Computed values

| crystal | symmetry | case | functional | remark | result |
|---|---|---|---|---|---|
| LiAgGeS3 | P21, monoclinic | (001) biaxial strain, ε = -1% | DFT (PBE) | - | strain energy Es 0.855 meV per atom; mean in-plane stress σ∥ (positive = tensile) -0.627 GPa |
| WMo | R3 | -0.5% uniaxial strain along [1-100] | EAM (force field) | - | strain energy Es 0.385 meV per atom; tension-positive uniaxial stress -1.493 GPa |
| Pd2GeSi | Pmn21, orthorhombic | (010) biaxial strain, ε = -1% | PET-OMAD-S (machine-learned potential) | - | strain energy Es 1.626 meV per atom; mean in-plane stress σ∥ (positive = tensile) -1.753 GPa |
| cubic rubidium silicofluoride | - | +1% uniaxial deformation along [001], cell otherwise fixed | DFT (r2SCAN) | - | strain energy Es 0.171 meV per atom; tension-positive uniaxial stress 0.334 GPa |
| InAl7N8 | P3m1, trigonal | (10-10) biaxial strain, ε = +2% | DFT (PBEsol) | doubtful | strain energy Es 9.972 meV per atom |
| TaTiWMo | Pmmn, orthorhombic | -1.5% axial strain in the [100] direction | EAM (force field) | - | strain energy Es 2.414 meV per atom; tension-positive uniaxial stress -3.079 GPa |
| Fe7Co5Ni2 | P2/m, monoclinic | -2% axial strain in the [001] direction | MACE-MPA-0 (machine-learned potential) | - | strain energy Es 1.997 meV per atom; tension-positive uniaxial stress -2.796 GPa |
| PtS2 | P-3m1 | +1.6% uniaxial strain along [1-100] | PBE+D3(BJ) | - | strain energy Es 2.371 meV per atom; tension-positive uniaxial stress 2.813 GPa |
| Ba2LaNbO6 | C2/m, monoclinic | (100) biaxial strain, ε = -1% | PET-OMAD-S+D3(BJ) (machine-learned potential) | - | strain energy Es 2.367 meV per atom; mean in-plane stress σ∥ (positive = tensile) -2.439 GPa |
| MgZnHg6SeSTe6 | R3m, rhombohedral | (0001) biaxial strain, ε = -1.5% | PET-OMat-S+D3(BJ) (machine-learned potential) | - | strain energy Es 3.430 meV per atom; mean in-plane stress σ∥ (positive = tensile) -1.181 GPa |
| Ti2MoVSi4 | Pmm2, orthorhombic | (010) biaxial strain, ε = +3% | PET-OMAD-S (machine-learned potential) | - | strain energy Es 13.49 meV per atom; mean in-plane stress σ∥ (positive = tensile) 4.533 GPa |
| epsilon-FeSi | P213 | -1% biaxial strain in the (111) plane | DFT (r2SCAN) | - | strain energy Es 3.815 meV per atom; mean in-plane stress σ∥ (positive = tensile) -5.692 GPa |
| In7P5As2 | R3m, rhombohedral | (0001) biaxial strain, ε = +1% | SevenNet-0 (machine-learned potential) | - | strain energy Es 1.785 meV per atom; mean in-plane stress σ∥ (positive = tensile) 1.003 GPa |
| w-BN | P63mc | +2% uniaxial strain along [1-100] | GFN1-xTB (tight binding) | - | strain energy Es 6.212 meV per atom; tension-positive uniaxial stress 16.68 GPa |
| WMo3Se2Te6 | Pm, monoclinic | (001) biaxial strain, ε = -1% | rev-vdW-DF2 | - | strain energy Es 2.621 meV per atom; mean in-plane stress σ∥ (positive = tensile) -1.689 GPa |
| Nb2AsP | Imm2, orthorhombic | (001) biaxial strain, ε = -0.75% | PET-OMAD-S (machine-learned potential) | - | strain energy Es 1.673 meV per atom; mean in-plane stress σ∥ (positive = tensile) -2.188 GPa |